Computed values

* 2Ha-tantalum(IV) selenide: LDA (VWN) near-Fermi-level density of states (DOS, window half-width ≈ 0.2 eV) 0.838 states/eV per atom
* Ti3Mo5 (P-4m2): r2SCAN+SOC near-Fermi-level density of states (DOS, window half-width ≈ 0.2 eV) 1.136 states/eV per atom
* CaPtFeSi2 (I-4m2): optPBE-vdW near-Fermi-level density of states (DOS, window half-width ≈ 0.2 eV) 0.434 states/eV per atom
* MgRhNiIn (F-43m): r2SCAN near-Fermi-level density of states (DOS, window half-width ≈ 0.2 eV) 0.538 states/eV per atom, Fermi-surface average of v_F 4.572 10⁵ m/s
* NbNi2 (Immm): SOGGA near-Fermi-level density of states (DOS, window half-width ≈ 0.2 eV) 0.724 states/eV per atom, Fermi-surface average of v_F 3.925 10⁵ m/s
* ZrRh (Pnma), on the lattice of ZrAl: r2SCAN near-Fermi-level density of states (DOS, window half-width ≈ 0.2 eV) 0.623 states/eV per atom
* WRh3Al4 (Pmmm): HSE06 near-Fermi-level density of states (DOS, window half-width ≈ 0.2 eV) 0.266 states/eV per atom, VRH shear modulus G 118.1 GPa, modulus of elasticity (Hill average) 298.6 GPa, Poisson's ratio ν_H in the Hill approximation 0.265, v_L (polycrystal) 6.344 km/s, v_t (polycrystal) 3.590 km/s
* Ru2NiAl3 (P-3m1): WC+SOC near-Fermi-level density of states (DOS, window half-width ≈ 0.2 eV) 0.235 states/eV per atom